rhombohedral Cs₄KCuBi₂ [#166] was studied in BEEF-vdW, where its Cs₅CuBi₂–K₅CuBi₂ mixing energy (R3̄m endmembers as reference) equals 26.84 meV per atom. rhombohedral Cs₂K₃CuBi₂ [#160] was studied in HSE06 hybrid DFT, where its Cs₅CuBi₂–K₅CuBi₂ mixing energy (R3̄m endmembers as reference) equals -10.89 meV per atom.